Within r2SCAN+D3(BJ), AgCdSbS4 (space group I-4) (on the lattice of AgCdPS4) is found to have an electron effective mass m* of 0.30 m_0.

RuN3O3Br (space group P6_3mc, #186) (on the lattice of FeN3O3Br) was studied in HSE06+D3 (remark: doubtful), where its electron effective mass m* equals 9.28 m_0.

Within HISS+SOC, Hg4PbSeTe4 (space group Imm2, #44) is found to have an electron effective mass m* of 0.26 m_0.

Al2ZnS2TeSe (space group P1, #1) was studied in r²SCAN, where its electron effective mass m* equals 0.28 m_0.

AgYSSe (space group P2_1, #4) (at 4 GPa) was studied in GGA-PBEsol, where its electron effective mass m* equals 0.47 m_0.

Within r²SCAN, Ca2GeAs2 (space group Cmc2_1, #36) is found to have an electron effective mass m* of 0.30 m_0.

Within LDA, AgCdAlTe3 (space group Cm) (-0.8% biaxial strain in the (001) plane) is found to have an electron effective mass m* of 0.07 m_0.

cesium bromodichloride (space group P6_3/mmc, #194) (+2% biaxial strain in the (0001) plane) was studied in TASK, where its electron effective mass m* equals 3.33 m_0.